compound, space group, system, theory, remark, result
calcite-type VBO3, R-3c, -0.5% biaxial strain in the (0001) plane, PBEsol, -, "density of states within about 0.2 eV of the Fermi level 0.395 states/eV per atom; spin polarisation near the Fermi level 100 %; largest spin moment on one atom 1.892 μB; energy relative to the unstrained cell 0.556 meV/atom; mean in-plane stress, positive in tension -2.087 GPa"
rhombohedral AuPd, "R-3m, no. 166", under biaxial strain of -1.5% in the (10-10) plane, PBE, -, "density of states within about 0.2 eV of the Fermi level 0.645 states/eV per atom; mean Fermi velocity 5.085 10⁵ m/s; energy relative to the unstrained cell 4.781 meV/atom; mean in-plane stress, positive in tension -2.909 GPa"
SnH, P42/mmc, -, PBEsol, -, density of states within about 0.2 eV of the Fermi level 0.295 states/eV per atom; mean Fermi velocity 12.06 10⁵ m/s
rhombohedral RuBiO3, "R3c, no. 161", -, rSCAN, -, density of states within about 0.2 eV of the Fermi level 0.573 states/eV per atom
trigonal Cu5Ni, "P-3m1, no. 164", -, PBEsol, -, density of states within about 0.2 eV of the Fermi level 0.435 states/eV per atom
rhombohedral VHfCSi, "R3m, no. 160", -, PBE, -, density of states within about 0.2 eV of the Fermi level 0.664 states/eV per atom; mean Fermi velocity 2.960 10⁵ m/s; spin polarisation near the Fermi level -0.29 %; largest spin moment on one atom 0.381 μB
tetragonal AgIn2Sr, "P4/mmm, no. 123", "ε_[100] = +3%, uniaxial", PBE, -, "density of states within about 0.2 eV of the Fermi level 0.385 states/eV per atom; mean Fermi velocity 6.440 10⁵ m/s; uniaxial stress, positive in tension 0.953 GPa"
cubic sulfur (S), "Pm-3m, no. 221", "under uniaxial strain of +1.5% in the [111] direction, other dimensions fixed", vdW-DF-C09, -, density of states within about 0.2 eV of the Fermi level 0.469 states/eV per atom; mean Fermi velocity 14.71 10⁵ m/s
monoclinic niobium ditelluride, "C2/m, no. 12", "(001) biaxial strain, ε_∥ = +1.6%, ε_⊥ = 0", optB88-vdW, -, "density of states within about 0.2 eV of the Fermi level 0.488 states/eV per atom; energy relative to the unstrained cell 4.167 meV/atom; mean in-plane stress, positive in tension 1.359 GPa"
trigonal PbSnSi, "P3m1, no. 156", -, revPBE, -, density of states within about 0.2 eV of the Fermi level 0.264 states/eV per atom
trigonal MoTaSe2Te2, "P3m1, no. 156", -, r2SCAN, -, density of states within about 0.2 eV of the Fermi level 0.467 states/eV per atom
TaCr3Si4, R3, -, PBE, -, density of states within about 0.2 eV of the Fermi level 0.865 states/eV per atom
cubic MnV, "Pm-3m, no. 221", +5.4% [001]/[110] shear strain, PBE, doubtful, density of states within about 0.2 eV of the Fermi level 0.368 states/eV per atom
tetragonal Ga3LiLa, "I-4m2, no. 119", in the LaCuGa3 lattice, LDA, -, density of states within about 0.2 eV of the Fermi level 0.308 states/eV per atom
tetragonal Cu3Fe3Sb2, "P-4m2, no. 115", -, r2SCAN, -, density of states within about 0.2 eV of the Fermi level 0.434 states/eV per atom; spin polarisation near the Fermi level -32.07 %; largest spin moment on one atom 2.995 μB
orthorhombic ordered Ta0.5Nb0.5MoP2, "Amm2, no. 38", "(001) biaxial strain, ε_∥ = +3%, ε_⊥ = 0", PBEsol, -, density of states within about 0.2 eV of the Fermi level 0.510 states/eV per atom